formula & space group & case & functional & V/N [Å3/atom] \\
\hline
VSeS & P$\bar{3}$m1 & (4,4) superlattice & rev-vdW-DF2 & 18.3 \\
V$_{2}$Rh & C2/m & - & DFT (r2SCAN) & 13.4 \\
ReMoB2 & P2/c & 2 + 2 superlattice & MACE-MPA-0 (machine-learned potential) & 10.2 \\
Ga$_{4}$AsPSb$_{2}$ & C2/m & (1,1) superlattice & MACE-MPA-0 (machine-learned potential) & 20.9 \\
AlGaS2Te & Imm2 & 1 + 1 superlattice & PET-OMat-S (machine-learned potential) & 26.6 \\
Ir$_{4}$In$_{3}$Pb$_{3}$ & P2/c & (2,2) superlattice & DFT (r2SCAN) & 20.7 \\
Ta$_{3}$Te & Pm$\bar{3}$n & - & DFT (r2SCAN) & 18.3 \\
YLuNi4Sb2 & P-3m1 & 2 + 2 superlattice & DFT (r2SCAN) & 17.1 \\
BaSrC4 & C2/m & 2 + 2 superlattice & DFT (PBEsol) & 20.6 \\
Mo3W3Ge2 & R32 & 1 + 1 superlattice & PET-MAD-S 1.6 (machine-learned potential) & 15.1 \\
HgCdSTe & R3m & - & DFT (PBEsol) & 29.5 \\
monoclinic Ca3Sr3SeTeS4 & #5 & 2 + 2 superlattice & DFT (r2SCAN) & 27.5 \\
Mg$_{3}$Cd$_{3}$S$_{2}$Te$_{4}$ & Cm & - & PET-OMat-S (machine-learned potential) & 31.2 \\
CaPb$_{2}$Te$_{3}$ & Immm & - & hybrid DFT (HSE06) & 34.0 \\
TlInSb4 & P6/mmm & 2 + 2 superlattice & DFT (r2SCAN) & 28.5 \\
MgCdSe$_{2}$ & I$\bar{4}$2d & - & rSCAN & 27.5 \\